crystal & symmetry & method & remark & energy relative to the composition-weighted average of PbSnP$_{2}$ and PbGeP$_{2}$ in their P3m1 forms [meV per atom] \\
\hline
Pb$_{3}$SnGe$_{2}$P$_{6}$ & P31m & PBE+D3(BJ) & doubtful: the cell and its end members may not have kept one structure & -4.291 \\